lutetium carbodiimide (space group R32) / DFT-r2SCAN (remark: signs depend on the cell's orientation) / piezoelectric constant e11: 0.03 C/m2 / piezoelectric constant e14: 0.04 C/m2
SrZn2WN4 (space group I-42m) / DFT-r2SCAN (remark: signs depend on the cell's orientation) / piezoelectric constant e14: -0.24 C/m2 / piezoelectric constant e36: -0.38 C/m2
HfVSi₂O₇ (space group C2) / r²SCAN+U and HSE06 (remark: signs depend on the cell's orientation) / piezoelectric constant e34: 0.14 C/m2 / piezoelectric constant e36: -0.02 C/m2
MgSc₂MoO₆ (space group P1) / r²SCAN+U and HSE06 (remark: signs depend on the cell's orientation) / piezoelectric constant e11: 0.10 C/m2 / piezoelectric constant e12: 0.29 C/m2 / piezoelectric constant e13: 0.03 C/m2 / piezoelectric constant e14: 0.22 C/m2 / piezoelectric constant e15: 0.02 C/m2 / piezoelectric constant e16: 0.02 C/m2
ZrSnSi₂O₇ (space group C2) / DFT-r2SCAN (remark: signs depend on the cell's orientation) / piezoelectric constant e14: -4.09 C/m2 / piezoelectric constant e16: 2.45 C/m2 / piezoelectric constant e21: -0.09 C/m2 / piezoelectric constant e22: -0.29 C/m2 / piezoelectric constant e23: -0.17 C/m2 / piezoelectric constant e25: -0.33 C/m2
Ag₃Sn₂Ge₃P₆ (space group I4̄3m) / DFT-r2SCAN (remark: signs depend on the cell's orientation) / piezoelectric constant e14: 0.00 C/m2
Cu₂ZnSiSeS₃ (space group Cm) / DFT-r2SCAN (remark: signs depend on the cell's orientation) / piezoelectric constant e11: 0.00 C/m2 / piezoelectric constant e12: -0.02 C/m2 / piezoelectric constant e13: -0.02 C/m2 / piezoelectric constant e15: 0.10 C/m2 / piezoelectric constant e24: -0.08 C/m2 / piezoelectric constant e26: -0.01 C/m2
6H-CdI2 (space group P3m1) / r²SCAN+rVV10 and r²SCAN (remark: signs depend on the cell's orientation) / piezoelectric constant e15: 0.02 C/m2 / piezoelectric constant e22: 0.00 C/m2 / piezoelectric constant e31: 0.00 C/m2 / piezoelectric constant e33: 0.01 C/m2
NaNbS₆ (space group Cc) / DFT-r2SCAN (remark: signs depend on the cell's orientation) / piezoelectric constant e31: 0.22 C/m2 / piezoelectric constant e32: -0.01 C/m2 / piezoelectric constant e33: 0.01 C/m2 / piezoelectric constant e35: -0.02 C/m2
EuSnF₇ (space group P2₁) / r²SCAN and HSE06 (remark: signs depend on the cell's orientation) / piezoelectric constant e34: 0.02 C/m2 / piezoelectric constant e36: 0.06 C/m2
CaRuO3 (space group P6322) / PBEsol+U (remark: signs depend on the cell's orientation) / piezoelectric constant e14: 0.04 C/m2 / piezoelectric constant e25: 0.03 C/m2 / piezoelectric constant e36: -0.17 C/m2
SrGaAsO (space group P63mc) / DFT-r2SCAN (remark: signs depend on the cell's orientation) / piezoelectric constant e15: 0.45 C/m2 / piezoelectric constant e31: 0.32 C/m2 / piezoelectric constant e33: 0.06 C/m2
Ag₂CdSiTeSe₃ (space group Cm) / r²SCAN+rVV10 and r²SCAN (remark: signs depend on the cell's orientation) / piezoelectric constant e31: 0.19 C/m2 / piezoelectric constant e32: -0.19 C/m2 / piezoelectric constant e33: 0.02 C/m2 / piezoelectric constant e35: -0.03 C/m2
bismuth disulfide (space group P2₁) / r²SCAN+rVV10 and r²SCAN (remark: signs depend on the cell's orientation) / piezoelectric constant e34: 0.02 C/m2 / piezoelectric constant e36: 0.00 C/m2
Ge₃Te₂Se (space group P3m1) / r²SCAN+rVV10 and r²SCAN (remark: signs depend on the cell's orientation) / piezoelectric constant e15: 2.96 C/m2 / piezoelectric constant e22: 1.11 C/m2 / piezoelectric constant e31: -0.12 C/m2 / piezoelectric constant e33: 2.07 C/m2
BaSrY4O8 (space group Pmc21) / DFT-r2SCAN (remark: signs depend on the cell's orientation) / piezoelectric constant e15: 0.02 C/m2 / piezoelectric constant e24: -0.11 C/m2 / piezoelectric constant e31: 0.04 C/m2 / piezoelectric constant e32: -0.19 C/m2 / piezoelectric constant e33: 0.24 C/m2